Calculated properties

[EAM (force field)] monoclinic Co-Pt-Cu compound Co4Pt5Cu in Cm, #8: bulk modulus K = 201 GPa
[TM] tetragonal Pd-Cu-In compound PdCuIn4 in I422, #97: electronic density of states near the Fermi level (within about 0.4 eV) = 0.383 states/eV per atom